Simulation summary

HSE06 gives Sr2ZnSe2F2 (P-4m2) a lowest optical phonon frequency at Γ (imaginary shown as negative) of 76.32 1/cm.
TM predicts that hexagonal MoZnN2 (P63/mmc) has a volume of 9.8 A^3/atom.